Relaxed structures from a DFT study of Ba on Al's site in ScAl7N8 (Cm)

They can include metastable forms and reference structures, such as a clean host or a free molecule. Learned potentials proposed many of the starting structures, and made any amorphous part.

A periodic cell (Al27BaN32Sc4, charge -1), relaxed in r2SCAN with forces of up to 0.12 eV/Å left:
64
Lattice="-5.0116 6.3218 5.4805 5.0116 6.3218 -5.4805 -5.0257 6.3218 -5.484" pbc="T T T"
Al 0.178 11.001 -8.239
Al -2.557 9.422 -7.369
N -0.652 9.525 -7.419
Ba -2.357 12.645 -7.314
Al 0.037 6.323 -5.474
Sc 4.961 6.323 -5.472
Al -4.991 9.48 -5.458
N -3.045 9.512 -5.491
Sc -0.014 9.513 -5.482
N 2.051 9.559 -5.545
Al -4.993 15.809 -5.458
N -3.047 15.777 -5.491
N 1.991 6.323 -5.446
N -3.226 12.645 -5.034
N -0.626 7.81 -4.584
Al -2.469 7.899 -4.61
Al 2.517 8.004 -4.601
N -5.619 7.993 -4.465
N -5.619 10.905 -4.453
N -0.603 11.191 -4.494
N -5.619 14.383 -4.453
N -5.619 17.296 -4.465
Al -2.522 11.08 -4.438
Al -2.521 14.209 -4.438
N 1.732 4.375 -2.975
N 1.731 8.27 -2.975
N -2.96 4.652 -2.811
Al -0.067 4.706 -2.795
Al -0.067 7.938 -2.794
Al -4.833 7.967 -2.759
N -2.96 7.994 -2.811
Al -4.988 11.032 -2.718
Al 0.023 11.095 -2.725
Al -4.989 14.257 -2.718
N -3.096 11.023 -2.637
N -3.096 14.266 -2.636
N -0.622 6.322 -1.986
Al -2.654 6.323 -1.873
N -5.663 9.442 -1.939
Al -7.568 9.544 -1.887
N -0.657 12.645 -1.933
N -0.544 3.116 -1.801
Al -2.414 3.162 -1.826
N -4.842 6.323 -1.797
Al -2.414 9.484 -1.826
N -0.544 9.529 -1.802
Al -7.46 12.644 -1.823
N -5.544 12.645 -1.836
Al -2.533 12.644 -1.829
N -2.962 9.408 -0.064
Sc -0.174 6.323 0.042
Sc -5.027 9.455 -0.001
N -8.017 12.644 -0.021
Al -4.792 6.323 0.095
N -2.864 6.322 0.093
Al -2.495 10.963 0.878
Al -7.48 11.068 0.87
N -5.637 11.158 0.897
Al -2.443 4.703 0.986
N -5.615 7.776 0.986
Al -2.443 7.942 0.985
N -3.087 4.818 2.768
N -3.087 7.827 2.768
Al -4.989 7.872 2.756

A periodic cell (Al27BaN32Sc4, charge +1), relaxed in r2SCAN with forces of up to 0.30 eV/Å left:
64
Lattice="-5.0116 6.3218 5.4805 5.0116 6.3218 -5.4805 -5.0257 6.3218 -5.484" pbc="T T T"
Al 0.152 11.018 -8.235
Ba -2.495 12.377 -7.489
N -0.663 9.535 -7.427
Al -2.533 9.322 -7.34
N -0.092 12.695 -7.265
N -2.992 6.345 -5.497
Al 0.027 6.335 -5.458
Sc 4.979 6.34 -5.471
N -3.035 9.521 -5.498
Sc -0.027 9.521 -5.479
N 2.036 9.536 -5.503
Al -4.988 15.81 -5.455
N -3.05 15.815 -5.462
N 1.986 6.315 -5.42
Al -4.994 9.496 -5.448
N -3.092 12.688 -5.163
Al -2.463 7.9 -4.584
Al 2.548 7.996 -4.587
N -0.6 7.826 -4.534
N -5.609 8.01 -4.467
N -5.607 10.948 -4.463
Al -2.478 11.092 -4.453
N -0.588 11.195 -4.487
Al -2.484 14.257 -4.454
N -5.619 14.369 -4.46
N -5.62 17.302 -4.462
N 1.683 4.212 -3.063
N 1.829 8.215 -2.869
Al -0.152 4.664 -2.796
N -2.993 7.95 -2.781
Al -0.032 7.95 -2.762
N -2.982 4.729 -2.75
Al -4.883 7.995 -2.746
N -3.092 11.047 -2.67
Al -4.987 11.057 -2.716
Al 0.028 11.105 -2.718
Al -4.992 14.263 -2.719
N -3.102 14.272 -2.654
N -0.538 6.31 -1.973
Al -2.505 6.348 -1.854
N -5.642 9.489 -1.924
Al -2.423 9.485 -1.858
N -0.658 12.645 -1.918
N -0.566 3.119 -1.789
Al -2.446 3.158 -1.799
N -0.539 9.523 -1.806
Al -7.525 9.568 -1.832
Al -7.449 12.628 -1.815
N -5.536 12.663 -1.821
Al -2.53 12.657 -1.827
N -2.952 9.393 -0.088
N -2.914 6.319 0.036
Sc -0.103 6.341 0.05
Sc -5.018 9.476 0.006
Al -4.855 6.349 0.1
Al -2.459 10.943 0.785
Al -7.504 11.097 0.887
N -5.657 11.169 0.919
Al -2.447 4.719 0.973
N -5.602 7.814 1.003
Al -2.45 7.917 0.956
N -3.097 7.797 2.742
N -3.081 4.805 2.761
Al -5.003 7.867 2.764

A periodic cell (Al27BaN32Sc4, charge +3), relaxed in r2SCAN with forces of up to 0.49 eV/Å left:
64
Lattice="-5.0116 6.3218 5.4805 5.0116 6.3218 -5.4805 -5.0257 6.3218 -5.484" pbc="T T T"
Al 0.158 11.017 -8.233
N -0.662 9.537 -7.418
Al -2.491 9.325 -7.143
Ba -2.191 13.169 -6.9
N -3.662 11.507 -6.035
Sc -4.975 6.354 -5.5
Sc 0.005 9.498 -5.471
N 2.052 9.551 -5.524
Al -4.961 15.829 -5.488
N -3.006 15.809 -5.53
N -3.041 9.201 -5.374
Al -4.987 9.399 -5.439
N -0.554 7.786 -4.574
Al 2.517 7.988 -4.585
Al -2.381 7.751 -4.52
N -5.644 7.949 -4.459
Al -2.529 10.778 -4.518
N -5.588 10.886 -4.485
N -0.68 11.211 -4.548
N -5.523 14.375 -4.496
N -5.598 17.328 -4.474
Al -2.348 14.672 -4.246
N 1.753 8.287 -2.953
N -2.951 4.627 -2.831
Al -4.807 8.007 -2.808
N -2.969 8.014 -2.778
Al -0.051 7.971 -2.794
N -3.088 11.066 -2.751
Al -0.005 11.129 -2.758
Al -0.265 4.804 -2.678
Al -4.984 11.057 -2.741
Al -5 14.265 -2.728
N -3.106 14.27 -2.673
N -0.788 6.424 -2.018
N -5.664 9.472 -1.955
Al -7.568 9.67 -1.956
Al -2.745 6.36 -1.882
Al -2.394 9.503 -1.866
N -5.528 12.655 -1.855
Al -2.494 12.665 -1.905
N -0.63 12.676 -1.943
N -0.558 3.104 -1.816
Al -2.436 3.175 -1.773
N -4.818 6.335 -1.798
N -0.531 9.572 -1.814
Al -7.435 12.68 -1.85
N 1.443 4.615 -1.728
Sc -0.456 6.317 -0.053
Sc -4.959 9.481 -0.047
N -2.909 9.486 -0.03
N -7.932 12.588 -0.037
Al -4.953 12.643 -0.01
N -3.016 12.673 -0.032
Al -4.735 6.297 0.111
N -2.817 6.355 0.12
Al -2.322 11.091 0.554
Al -7.406 11.096 0.869
Al -2.446 4.685 0.983
N -5.631 7.79 0.95
Al -2.385 8.01 1.006
N -5.514 11.13 0.969
N -3.11 4.893 2.717
Al -4.962 7.885 2.753
N -3.071 7.934 2.751

A periodic cell (Al27BaN32Sc4, charge +3, atomic moments summing to 2.8 μB), relaxed in r2SCAN:
64
Lattice="-5.0116 6.3218 5.4805 5.0116 6.3218 -5.4805 -5.0257 6.3218 -5.484" pbc="T T T"
Al 0.14 10.955 -8.273
N -0.669 9.52 -7.42
Al -2.53 9.355 -7.31
Ba -2.469 12.643 -7.276
N -0.033 12.644 -7.284
Al 0.008 6.322 -5.468
Al -5.009 9.487 -5.461
N -3.058 9.508 -5.478
Sc -0.028 9.502 -5.488
N 2.035 9.53 -5.514
Al -5.008 15.8 -5.461
N -3.058 15.78 -5.478
N 1.969 6.322 -5.441
N -3.183 12.644 -4.977
Al 2.555 7.968 -4.672
N -0.636 7.815 -4.555
Al -2.488 7.878 -4.599
N -5.619 7.988 -4.483
N -5.632 10.921 -4.456
N -0.608 11.181 -4.503
N -5.632 14.366 -4.456
N -5.619 17.299 -4.483
Al -2.481 10.994 -4.406
Al -2.481 14.294 -4.406
N 1.741 4.365 -2.972
N 1.741 8.278 -2.971
N -2.995 4.72 -2.759
Al -0.142 4.692 -2.789
N -2.995 7.924 -2.759
Al -4.872 8.01 -2.792
Al -0.141 7.951 -2.789
Al -5.016 11.042 -2.712
N -3.121 11.02 -2.651
Al -0.006 11.1 -2.721
Al -5.016 14.245 -2.712
N -3.121 14.267 -2.651
N -0.529 6.322 -1.966
Al -2.487 6.322 -1.867
N -5.68 9.445 -1.94
N -0.679 12.644 -1.935
N -0.56 3.13 -1.811
Al -2.444 3.164 -1.809
Al -2.444 9.48 -1.809
N -0.56 9.513 -1.811
Al -7.542 9.611 -1.83
Al -7.467 12.644 -1.832
N -5.559 12.644 -1.829
Al -2.547 12.644 -1.833
N -2.887 6.322 0.033
N -2.977 9.435 -0.034
Sc -5.04 9.463 -0.008
N -8.004 12.644 -0.029
Sc -0.025 12.644 -0.014
Al -4.812 6.322 0.146
Sc -0.243 6.322 0.068
Al -2.456 10.997 0.808
Al -7.5 11.087 0.882
N -5.648 11.15 0.925
Al -2.465 4.691 0.98
N -5.62 7.785 0.978
Al -2.465 7.952 0.98
N -3.115 4.8 2.754
N -3.115 7.843 2.754
Al -5.017 7.865 2.76

A periodic cell (Al27BaN32Sc4, atomic moments summing to 0.7 μB), relaxed in r2SCAN with forces of up to 0.11 eV/Å left:
64
Lattice="-5.0116 6.3218 5.4805 5.0116 6.3218 -5.4805 -5.0257 6.3218 -5.484" pbc="T T T"
Al 0.168 11.005 -8.226
Ba -2.453 12.644 -7.486
N -0.646 9.516 -7.417
Al -2.529 9.373 -7.332
Al 0.033 6.323 -5.463
Sc 4.979 6.323 -5.463
N -3.041 9.501 -5.482
Sc -0.02 9.52 -5.479
N 2.046 9.561 -5.541
N -3.041 15.788 -5.483
N 1.989 6.323 -5.42
Al -4.987 9.483 -5.449
Al -4.987 15.806 -5.449
N -3.161 12.644 -5.141
N -0.613 7.815 -4.565
Al -2.465 7.895 -4.594
Al 2.54 8.018 -4.637
N -5.619 7.995 -4.458
N -5.613 10.918 -4.453
Al -2.504 11.088 -4.459
N -0.597 11.186 -4.481
Al -2.504 14.201 -4.459
N -5.613 14.371 -4.453
N -5.619 17.294 -4.458
N 1.73 4.301 -2.978
N 1.73 8.343 -2.978
N -2.965 4.667 -2.793
Al -0.114 4.689 -2.777
N -2.964 7.978 -2.792
Al -0.113 7.956 -2.777
Al -4.844 7.962 -2.746
Al -4.985 11.038 -2.716
N -3.093 11.035 -2.652
Al 0.021 11.104 -2.718
Al -4.985 14.251 -2.716
N -3.093 14.255 -2.653
N -0.587 6.323 -1.98
Al -2.645 6.323 -1.855
N -5.657 9.451 -1.937
Al -7.54 9.594 -1.852
N -0.656 12.644 -1.913
N -0.548 3.111 -1.792
Al -2.424 3.154 -1.83
N -4.939 6.323 -1.798
Al -2.424 9.491 -1.831
N -0.547 9.534 -1.792
Al -7.451 12.644 -1.814
N -5.539 12.645 -1.824
Al -2.529 12.645 -1.824
N -2.965 9.406 -0.06
Sc -0.138 6.322 0.046
Sc -5.031 9.447 0.001
N -8.001 12.645 -0.011
Al -4.834 6.323 0.085
N -2.889 6.323 0.078
Al -2.471 10.95 0.843
Al -7.477 11.072 0.886
N -5.624 11.152 0.915
Al -2.443 4.719 0.977
N -5.609 7.781 1
Al -2.443 7.926 0.977
N -3.086 4.826 2.763
N -3.086 7.819 2.763
Al -4.99 7.864 2.762

A periodic cell (Al27BaN32Sc4, charge +2, atomic moments summing to 0.7 μB), relaxed in r2SCAN with forces of up to 0.18 eV/Å left:
64
Lattice="-5.0116 6.3218 5.4805 5.0116 6.3218 -5.4805 -5.0257 6.3218 -5.484" pbc="T T T"
Al 0.167 10.96 -8.266
Ba -2.437 12.613 -7.466
N -0.658 9.529 -7.419
Al -2.521 9.34 -7.31
Al 0.022 6.324 -5.463
Al -4.99 9.496 -5.454
N -3.042 9.506 -5.478
Sc -0.033 9.516 -5.477
N 2.035 9.546 -5.519
Al -4.989 15.796 -5.454
N -3.045 15.791 -5.471
N 1.982 6.322 -5.43
N -3.12 12.651 -5.151
Al 2.564 7.99 -4.679
Al -2.475 7.887 -4.591
N -0.62 7.818 -4.549
N -5.609 7.994 -4.475
N -5.619 10.928 -4.454
N -0.601 11.182 -4.481
N -5.622 14.365 -4.453
N -5.607 17.3 -4.475
Al -2.502 11.083 -4.441
Al -2.503 14.215 -4.447
N 1.727 4.295 -3.013
N 1.747 8.321 -2.982
N -2.975 4.726 -2.753
Al -0.142 4.685 -2.784
N -2.978 7.921 -2.757
Al -4.853 8.013 -2.782
Al -0.126 7.953 -2.779
Al -4.993 11.042 -2.712
N -3.102 11.021 -2.651
Al 0.005 11.096 -2.714
Al -4.993 14.251 -2.714
N -3.103 14.27 -2.649
N -0.511 6.32 -1.961
N -5.663 9.449 -1.932
N -0.664 12.643 -1.924
N -0.554 3.129 -1.798
Al -2.437 3.156 -1.814
N -5.029 6.332 -1.793
Al -2.456 6.323 -1.846
Al -2.435 9.486 -1.821
N -0.549 9.512 -1.802
Al -7.527 9.615 -1.819
Al -7.454 12.642 -1.828
N -5.544 12.647 -1.824
Al -2.538 12.645 -1.838
N -2.916 6.322 0.031
N -2.967 9.417 -0.048
Sc -5.034 9.459 0.006
N -7.993 12.648 -0.023
Sc -0.016 12.648 -0.006
Sc -0.085 6.325 0.084
Al -4.842 6.328 0.152
Al -2.444 10.975 0.792
Al -7.489 11.082 0.886
N -5.64 11.155 0.927
Al -2.447 4.712 0.97
N -5.611 7.796 1.001
Al -2.447 7.93 0.967
N -3.1 4.805 2.754
N -3.104 7.831 2.751
Al -5.01 7.868 2.766

A periodic cell (Al27BaN32Sc4, charge -1), relaxed in r2SCAN with forces of up to 0.25 eV/Å left:
64
Lattice="-5.0116 6.3218 5.4805 5.0116 6.3218 -5.4805 -5.0257 6.3218 -5.484" pbc="T T T"
Al 0.026 11.034 -8.146
N -0.659 9.444 -7.419
Al -2.531 9.473 -7.333
Al -2.482 12.642 -7.31
N -0.567 12.642 -7.29
Al -2.53 15.812 -7.332
Ba 0.111 6.322 -5.482
N 2.622 6.32 -5.476
N 2.056 9.422 -5.461
Al -4.963 9.459 -5.474
N -3.069 9.518 -5.499
Sc -0.036 9.516 -5.46
N -3.002 12.643 -5.492
Al -4.963 15.824 -5.472
N -3.069 15.766 -5.498
N -5.634 10.908 -4.592
Al -2.485 11.081 -4.558
Al -2.485 14.202 -4.557
N -5.634 14.375 -4.592
Al -2.588 7.943 -4.49
Al 2.712 7.937 -4.508
N -0.615 11.192 -4.52
N -5.462 8.027 -4.428
N -5.463 17.256 -4.428
N -0.803 8.188 -4.246
Al -5.031 11.029 -2.849
Al 0.029 11.059 -2.779
Al -5.031 14.254 -2.849
Al 0.002 4.678 -2.651
N 1.931 4.756 -2.746
Al -4.985 7.929 -2.666
N 1.932 7.885 -2.745
Al 0.002 7.963 -2.651
N -3.093 11.068 -2.732
N -3.093 14.216 -2.731
N -3.116 4.717 -2.632
N -3.116 7.923 -2.632
N -5.734 12.642 -2.322
N -0.51 12.642 -2.03
N -0.606 6.32 -1.941
N -5.67 9.518 -1.939
Al -7.54 12.641 -1.922
Al -2.36 12.641 -1.894
Al -2.447 3.129 -1.806
N -0.541 3.083 -1.764
Al -2.502 6.32 -1.828
Al -2.446 9.511 -1.805
N -0.54 9.558 -1.763
Al -4.986 6.32 0.018
N -3.03 6.32 0.025
Sc -0.048 6.32 0.028
Sc -5.048 9.446 0.02
N -2.956 9.539 0.019
N -7.934 12.642 -0.01
Sc -0.09 12.642 -0.015
Al -2.47 4.699 0.926
Al -2.47 7.94 0.927
N -5.626 7.77 0.96
Al -7.599 11.019 0.99
Al -2.3 11.024 0.971
N -5.814 10.776 1.233
N -3.112 4.706 2.711
Al -4.983 7.903 2.702
N -3.112 7.934 2.711

A periodic cell (Al27BaN32Sc4, charge +1), relaxed in r2SCAN with forces of up to 0.17 eV/Å left:
64
Lattice="-5.0116 6.3218 5.4805 5.0116 6.3218 -5.4805 -5.0257 6.3218 -5.484" pbc="T T T"
Al 0.004 11.069 -8.133
N -0.657 9.486 -7.413
Al -2.52 9.484 -7.316
Al -2.471 12.664 -7.295
N -0.56 12.668 -7.275
N 2.47 6.36 -5.49
N -3.054 9.503 -5.474
Sc -0.008 9.489 -5.469
N 2.069 9.468 -5.459
N -2.99 12.64 -5.481
Al -4.983 15.824 -5.492
N -3.073 15.77 -5.486
Al -4.965 9.471 -5.438
Sc -5.055 12.668 -5.448
N -5.622 10.946 -4.552
N -5.627 14.387 -4.551
Al -2.525 7.935 -4.491
Al 2.654 7.977 -4.498
Al -2.468 11.083 -4.55
N -0.598 11.163 -4.507
Al -2.489 14.201 -4.55
N -5.47 17.307 -4.454
N -5.512 8.019 -4.428
N -0.7 8.024 -4.342
Al -4.982 11.023 -2.833
Al 0.042 11.059 -2.765
Al -4.986 14.32 -2.819
N 1.933 4.77 -2.741
Al -4.982 7.936 -2.671
N -3.098 7.933 -2.658
Al 0.03 7.94 -2.675
N 1.943 7.9 -2.727
N -3.079 11.077 -2.723
N -3.077 14.247 -2.728
N -3.13 4.732 -2.622
Al 0.037 4.687 -2.55
N -5.65 12.687 -2.227
N -0.521 12.637 -1.988
N -0.607 6.324 -1.931
N -5.649 9.536 -1.909
Al -7.535 12.659 -1.906
Al -2.383 12.665 -1.914
Al -2.442 3.149 -1.793
Al -2.504 6.337 -1.815
Al -7.533 9.499 -1.842
Al -2.437 9.515 -1.814
N -0.536 9.53 -1.793
N -0.532 3.081 -1.742
Sc -0.025 0.032 -0.016
Al -4.974 6.3 0.032
N -3.022 6.343 0.036
Sc -5.014 9.372 0.015
N -2.95 9.548 0.023
N -7.894 12.625 -0.002
Ba -4.997 12.341 0.075
Al -2.468 4.725 0.937
Al -2.462 7.947 0.945
N -5.628 7.76 0.991
Al -7.689 11.001 1.02
Al -2.31 11.025 0.985
N -5.865 10.694 1.351
N -3.084 4.735 2.734
Al -4.977 7.896 2.729
N -3.098 7.936 2.733

A periodic cell (Al27BaN32Sc4, charge +1, atomic moments summing to 1.4 μB), relaxed in r2SCAN with forces of up to 0.17 eV/Å left:
64
Lattice="-5.0116 6.3218 5.4805 5.0116 6.3218 -5.4805 -5.0257 6.3218 -5.484" pbc="T T T"
Al 0.018 11.053 -8.145
N -0.66 9.455 -7.416
Al -2.534 9.474 -7.319
Al -2.477 12.643 -7.295
N -0.565 12.642 -7.275
Al -2.535 15.81 -7.32
Sc -4.967 6.321 -5.478
N 2.512 6.321 -5.47
N 2.046 9.431 -5.465
Al -4.971 9.451 -5.48
N -3.065 9.503 -5.478
Sc -0.035 9.532 -5.453
N -3.005 12.642 -5.483
Al -4.971 15.832 -5.482
N -3.066 15.781 -5.479
N -5.647 10.903 -4.581
Al -2.485 11.085 -4.561
Al -2.485 14.199 -4.561
N -5.647 14.382 -4.581
N -5.502 7.986 -4.45
Al -2.537 7.962 -4.469
Al 2.675 7.989 -4.469
N -0.618 11.193 -4.49
N -5.501 17.298 -4.451
N -0.736 8.117 -4.277
Al -4.993 10.95 -2.876
Al -4.993 14.334 -2.875
Al 0.017 11.049 -2.755
N -3.119 4.718 -2.651
N 1.935 4.754 -2.726
Al -4.993 7.91 -2.665
N -3.119 7.923 -2.652
N 1.935 7.887 -2.726
N -3.093 11.065 -2.727
N -3.092 14.22 -2.727
Al 0.013 4.697 -2.644
Al 0.013 7.943 -2.647
N -5.724 12.643 -2.431
Al -7.594 12.642 -1.961
Al -2.369 12.643 -1.953
N -0.526 12.642 -1.952
N -0.614 6.32 -1.923
N -5.671 9.509 -1.935
Al -2.444 3.142 -1.802
N -0.54 3.099 -1.766
Al -2.507 6.321 -1.826
Al -2.445 9.499 -1.802
N -0.54 9.54 -1.767
Ba -4.965 12.637 -0.136
Al -4.988 6.319 0.034
N -3.035 6.321 0.027
Sc -0.047 6.321 0.026
Sc -5.046 9.428 0.028
N -2.966 9.532 0.016
N -7.852 12.641 -0.029
Al -2.489 4.704 0.92
Al -2.489 7.937 0.92
N -5.63 7.768 0.99
Al -7.551 11 1.013
Al -2.335 10.974 1.012
N -5.75 10.841 1.208
N -3.116 4.712 2.717
Al -4.995 7.913 2.726
N -3.116 7.929 2.717

A periodic cell (Al27BaN32Sc4, charge +3, atomic moments summing to 1.4 μB), relaxed in r2SCAN with forces of up to 0.41 eV/Å left:
64
Lattice="-5.0116 6.3218 5.4805 5.0116 6.3218 -5.4805 -5.0257 6.3218 -5.484" pbc="T T T"
Al 0.034 11.112 -8.045
N -0.63 9.568 -7.377
Al -2.465 9.411 -7.277
Al -2.428 12.671 -7.262
Al -2.533 15.782 -7.322
N -0.542 12.658 -7.236
Sc 4.761 6.382 -5.517
N 2.078 9.432 -5.472
N -3.075 9.488 -5.467
N -2.992 12.627 -5.464
Al -5 15.735 -5.494
N -3.014 15.781 -5.46
N -3.038 6.31 -5.434
N 2.447 6.269 -5.413
Al -4.982 9.426 -5.397
Sc -0.002 9.368 -5.438
Sc -5.06 12.669 -5.355
Ba -0.229 5.812 -4.804
Al -2.427 14.183 -4.554
Al -2.6 7.923 -4.463
Al 2.603 7.914 -4.488
N -5.626 10.923 -4.528
Al -2.458 11.059 -4.537
N -0.588 11.1 -4.523
N -5.553 8.022 -4.397
N -5.621 14.361 -4.447
N -5.305 17.253 -4.425
N -0.759 7.948 -4.262
Al -4.96 10.816 -2.832
Al -0.016 11.03 -2.764
N -2.968 14.302 -2.767
Al -4.815 14.566 -2.825
N -3.055 4.742 -2.664
N 2.001 4.727 -2.716
Al -4.973 7.864 -2.666
N 1.92 7.867 -2.699
N -3.105 11.043 -2.709
N -3.103 7.91 -2.621
Al 0.025 7.946 -2.618
Al 0.289 4.684 -2.115
N -5.854 12.266 -1.983
N -0.592 12.626 -2.025
N -0.566 6.264 -1.902
N -5.655 9.41 -1.876
N -0.499 3.103 -1.789
Al -2.399 3.173 -1.792
Al -2.484 6.324 -1.79
Al -2.456 9.489 -1.78
N -0.561 9.499 -1.75
Al -7.756 12.561 -1.817
Al -2.499 12.657 -1.84
N -5.069 13.2 -1.589
Sc -5 9.36 -0.008
Al -4.944 6.259 0.059
N -2.991 6.307 0.056
N -2.95 9.507 0.079
Al -2.491 4.68 0.955
N -5.562 7.776 0.967
Al -2.472 7.894 1.004
Al -8.297 11.047 0.971
Al -2.252 10.994 0.998
N -3.144 4.667 2.742
Al -4.97 7.86 2.732
N -3.077 7.868 2.792

A periodic cell (Al27BaN32Sc4, atomic moments summing to 0.7 μB), relaxed in r2SCAN with forces of up to 0.19 eV/Å left:
64
Lattice="-5.0116 6.3218 5.4805 5.0116 6.3218 -5.4805 -5.0257 6.3218 -5.484" pbc="T T T"
Al 0.025 11.04 -8.142
N -0.653 9.441 -7.402
Al -2.528 9.479 -7.322
Al -2.474 12.642 -7.295
N -0.561 12.642 -7.278
Al -2.527 15.806 -7.322
N 2.563 6.32 -5.461
Sc 4.904 6.32 -5.47
N 2.05 9.421 -5.464
Al -4.963 9.456 -5.476
N -3.057 9.508 -5.481
N -2.995 12.642 -5.477
Al -4.962 15.828 -5.476
N -3.056 15.776 -5.481
Sc -0.031 9.513 -5.442
N -5.642 10.914 -4.589
Al -2.476 11.082 -4.554
Al -2.476 14.202 -4.554
N -5.642 14.37 -4.588
Al -2.576 7.931 -4.484
Al 2.686 7.934 -4.496
N -0.61 11.185 -4.505
N -5.481 8.034 -4.423
N -5.481 17.25 -4.423
N -0.761 8.104 -4.266
Al -4.997 10.964 -2.877
Al -4.997 14.32 -2.877
Al 0.03 11.053 -2.767
N 1.94 4.756 -2.726
Al -4.986 7.922 -2.662
N 1.94 7.885 -2.726
N -3.09 11.072 -2.724
N -3.09 14.212 -2.724
N -3.112 4.718 -2.64
Al 0.018 4.698 -2.647
N -3.112 7.922 -2.639
Al 0.018 7.942 -2.647
N -5.756 12.642 -2.441
N -0.503 12.642 -2.008
N -0.61 6.32 -1.925
N -5.663 9.521 -1.922
Al -7.626 12.642 -1.93
Al -2.354 12.642 -1.884
Al -2.443 3.137 -1.802
N -0.536 3.094 -1.771
Al -2.503 6.32 -1.822
Al -2.442 9.503 -1.802
N -0.535 9.546 -1.77
Ba -4.977 12.643 -0.163
Al -4.984 6.32 0.03
N -3.032 6.32 0.031
Sc -0.035 6.32 0.016
Sc -5.042 9.45 0.038
N -2.961 9.541 0.016
N -7.934 12.642 -0.022
Al -2.482 4.694 0.916
Al -2.482 7.946 0.916
N -5.621 7.777 0.975
Al -7.587 11.031 0.997
Al -2.326 11.028 0.984
N -5.772 10.859 1.213
N -3.104 4.703 2.71
Al -4.981 7.908 2.714
N -3.104 7.937 2.71

A periodic cell (Al27BaN32Sc4, charge +2, atomic moments summing to 0.7 μB), relaxed in r2SCAN with forces of up to 0.20 eV/Å left:
64
Lattice="-5.0116 6.3218 5.4805 5.0116 6.3218 -5.4805 -5.0257 6.3218 -5.484" pbc="T T T"
Al 0.015 11.059 -8.12
N -0.652 9.464 -7.393
Al -2.521 9.474 -7.301
Al -2.466 12.658 -7.282
N -0.556 12.656 -7.265
Al -2.533 15.811 -7.312
Sc -4.987 6.337 -5.466
N 2.517 6.325 -5.46
N 2.059 9.445 -5.454
Al -4.96 9.466 -5.464
N -3.059 9.505 -5.466
N -2.999 12.646 -5.472
Al -4.972 15.817 -5.48
N -3.066 15.775 -5.467
Sc -0.023 9.528 -5.433
N -5.637 10.937 -4.567
Al -2.516 7.958 -4.465
Al 2.671 7.996 -4.464
Al -2.479 11.089 -4.55
N -0.615 11.198 -4.475
Al -2.486 14.2 -4.547
N -5.644 14.368 -4.546
N -5.502 8.007 -4.446
N -5.463 17.29 -4.44
N -0.708 8.062 -4.317
Al -4.974 10.948 -2.867
Al -4.976 14.354 -2.845
N 1.949 4.763 -2.724
Al -4.984 7.914 -2.669
Al 0.022 7.95 -2.669
N 1.942 7.891 -2.719
N -3.087 11.067 -2.712
Al 0.025 11.053 -2.742
N -3.086 14.227 -2.708
N -3.124 4.721 -2.628
Al 0.054 4.71 -2.572
N -3.108 7.929 -2.648
N -5.717 12.648 -2.377
N -0.614 6.328 -1.945
N -5.662 9.513 -1.923
Al -7.612 12.643 -1.926
Al -2.369 12.647 -1.936
N -0.522 12.648 -1.942
N -0.537 3.115 -1.769
Al -2.446 3.15 -1.784
Al -2.511 6.328 -1.817
Al -2.429 9.499 -1.801
N -0.532 9.53 -1.769
Ba -4.98 12.509 -0.074
Al -4.982 6.318 0.048
N -3.031 6.332 0.037
Sc -0.036 6.339 0.012
Sc -5.004 9.386 -0.001
N -2.947 9.539 0.028
N -7.858 12.627 -0.004
Al -2.485 4.717 0.934
Al -2.484 7.934 0.944
N -5.625 7.787 1.002
Al -7.653 11.004 1.024
Al -2.301 10.982 1.02
N -5.809 10.767 1.292
N -3.106 4.718 2.732
Al -4.985 7.914 2.739
N -3.108 7.931 2.739

A periodic cell (Al27BaN32Sc4, charge -1), relaxed in r2SCAN with forces of up to 0.22 eV/Å left:
64
Lattice="-5.0116 6.3218 5.4805 5.0116 6.3218 -5.4805 -5.0257 6.3218 -5.484" pbc="T T T"
Al -0.007 10.965 -8.186
N -0.664 9.392 -7.475
Al -2.523 9.463 -7.361
Al -2.52 12.562 -7.255
Al -2.629 15.873 -7.269
N -0.705 12.211 -7.045
Sc -0.041 9.566 -5.555
N -2.92 6.364 -5.494
N -3.035 9.471 -5.485
N 2 9.548 -5.528
Sc -5.042 12.623 -5.422
N -3.013 12.636 -5.414
Al -0.006 12.558 -5.381
Al -4.986 15.825 -5.394
N -3.081 15.822 -5.389
N -0.42 7.849 -4.578
Al -2.297 7.901 -4.59
Al 2.426 7.919 -4.621
N -5.609 10.908 -4.474
Al -2.495 11.06 -4.513
Al -2.48 14.212 -4.539
N -5.631 14.323 -4.506
N -5.615 17.326 -4.468
N -0.636 11.11 -4.395
N 1.919 4.711 -2.762
Al 0.056 4.763 -2.762
Al -4.976 14.234 -2.767
N -3.091 4.772 -2.724
Ba -4.926 7.906 -2.712
N -2.443 7.931 -2.735
Al -0.058 7.901 -2.727
N 1.979 7.888 -2.711
N -3.103 11.022 -2.704
Al -5.017 11.118 -2.701
Al 0.043 11.1 -2.714
N -3.075 14.245 -2.728
N -0.654 12.648 -1.99
N -0.543 3.195 -1.923
N -0.486 6.271 -1.878
Al -7.449 12.665 -1.851
N -5.548 12.714 -1.861
Al -2.448 3.181 -1.845
Al -2.356 6.297 -1.827
Al -2.288 9.526 -1.799
Al -2.519 12.643 -1.85
N -0.394 9.552 -1.749
N -5.846 9.879 -1.686
Al 0.012 3.17 -0.094
Sc 0.004 12.636 -0.081
N -3.024 6.322 -0.002
N -2.935 9.486 -0.027
Al -4.978 12.642 -0.027
N -3.074 12.594 -0.024
Sc -5.033 9.554 0.06
N -0.781 1.667 0.529
Al -2.473 4.718 0.946
N -5.614 7.795 0.946
Al -2.482 7.922 0.925
Al -7.486 11.112 0.945
Al -2.461 11.056 0.932
N -5.625 11.234 1.014
N -3.105 4.812 2.732
Al -5.017 7.886 2.714
N -3.113 7.887 2.729
